Calculated properties

* AgAu2F12 (P-1): r2SCAN+rVV10 shifted to the HSE06 gap principal refractive index at 589 nm (44° from a) 1.98, refractive index at 589 nm at 53° to the c axis 2.09, refractive index at 589 nm in a direction 41° from the b axis 2.14
* NaBiGeS3 (P21/m): r2SCAN shifted to the HSE06 gap with spin–orbit coupling principal refractive index at 589 nm (36° from a) 2.96, refractive index at 589 nm at 52° to the c axis 3.51, refractive index along the b axis at 589 nm 4.09
* Mo2SeS3 (P-6m2): r2SCAN+rVV10 shifted to the HSE06 gap refractive index perpendicular to the c axis at 589 nm 4.94, RI at 589 nm (along c) 3.28
* K2Tl3NpS6 (C2/m): r2SCAN shifted to the HSE06 gap with spin–orbit coupling principal refractive index at 589 nm (6° from a) 2.92, refractive index along the b axis at 589 nm 2.96, refractive index at 589 nm approximately along c* 3.35
* CuTeF6 (P-1): r2SCAN shifted to the HSE06 gap refractive index at 589 nm normal to the ac plane 1.69, principal refractive index at 589 nm (33° from a) 1.94, refractive index at 589 nm at 33° to the c axis 2.02
* BaCoO2Cl (Cmcm): r2SCAN+U shifted to the HSE06 gap refractive index at 589 nm for light polarized along a 1.92, refractive index along the b axis at 589 nm 1.69, RI at 589 nm (along c) 2.01
* Ba5NbN5 (Pbcm): r2SCAN shifted to the HSE06 gap refractive index at 589 nm for light polarized along a 2.76, refractive index along the b axis at 589 nm 2.78, RI at 589 nm (along c) 2.74
* KTlRuF6 (I-4m2): r2SCAN shifted to the HSE06 gap refractive index perpendicular to the c axis at 589 nm 1.67, RI at 589 nm (along c) 1.70
* CdBeO2 (I-42d): r2SCAN shifted to the HSE06 gap refractive index perpendicular to the c axis at 589 nm 2.06, RI at 589 nm (along c) 2.03
* Ag2FeGeS4 (I-4): r2SCAN shifted to the HSE06 gap refractive index perpendicular to the c axis at 589 nm 2.81, RI at 589 nm (along c) 2.86
* Lu2CuO4 (I4/mmm): r2SCAN shifted to the HSE06 gap refractive index perpendicular to the c axis at 589 nm 2.56, RI at 589 nm (along c) 1.96
* SrAu2F8 (I-4): r2SCAN shifted to the HSE06 gap refractive index perpendicular to the c axis at 589 nm 1.72, RI at 589 nm (along c) 1.58
* Na2Zn2(C2O4)3·2H2O (P21/c): r2SCAN+rVV10 shifted to the HSE06 gap refractive index at 589 nm at 9° to the c axis 1.51, refractive index along the b axis at 589 nm 1.63, n (λ = 589 nm, E nearly ⊥ bc) 1.65
* Cu(IO3)2 (P21/m): r2SCAN+rVV10 shifted to the HSE06 gap refractive index at 589 nm at 28° to the c axis 1.99, principal refractive index at 589 nm (26° from a) 2.06, refractive index along the b axis at 589 nm 2.18 [experiment: Cu(IO3)2 (α, P21): refractive index 1.88 (single crystal, at 589 nm, least principal value)]
* NaLi2BO3 (P21/c): r2SCAN shifted to the HSE06 gap refractive index at 589 nm at 52° to the c axis 1.54, refractive index along the b axis at 589 nm 1.56, principal refractive index at 589 nm (36° from a) 1.58
* PbFCl-type PbIF: r2SCAN+rVV10 shifted to the HSE06 gap refractive index perpendicular to the c axis at 589 nm 2.58, RI at 589 nm (along c) 2.25
* Cu3PdCl8 (C2/m): r2SCAN+rVV10 shifted to the HSE06 gap n (λ = 589 nm, E nearly ⊥ bc) 1.78, refractive index at 589 nm at 3° to the c axis 2.22, refractive index along the b axis at 589 nm 2.49
* CsKCaF4 (I4mm): r2SCAN shifted to the HSE06 gap refractive index perpendicular to the c axis at 589 nm 1.45, RI at 589 nm (along c) 1.46
* Rb2AgBr2Cl2 (Pmm2): r2SCAN+rVV10 shifted to the HSE06 gap refractive index at 589 nm for light polarized along a 1.61, refractive index along the b axis at 589 nm 1.53, RI at 589 nm (along c) 1.73
* MnN (P-1): r2SCAN shifted to the HSE06 gap refractive index at 589 nm in a direction 42° from the b axis 4.20, refractive index at 589 nm in a direction 48° from the b axis 4.77, principal refractive index at 589 nm (36° from a) 5.08
* TiSi2O6 (Pbca): r2SCAN shifted to the HSE06 gap refractive index at 589 nm for light polarized along a 1.65, refractive index along the b axis at 589 nm 1.71, RI at 589 nm (along c) 1.67
* NaTl3MnCl6 (R-3c): r2SCAN+U+rVV10 shifted to the HSE06 gap refractive index perpendicular to the c axis at 589 nm 2.02, RI at 589 nm (along c) 1.98
* C8H16Cl2N2OPtS (P-1): r2SCAN+rVV10 shifted to the HSE06 gap principal refractive index at 589 nm (23° from a) 1.66, refractive index at 589 nm in a direction 49° from the b axis 1.82, refractive index at 589 nm at 42° to the c axis 1.88
* Rb3YNp2S6 (C2/m): r2SCAN+rVV10 shifted to the HSE06 gap RI (λ = 589 nm, ⊥ ab plane) 2.20, refractive index at 589 nm for light polarized along a 2.80, refractive index along the b axis at 589 nm 2.81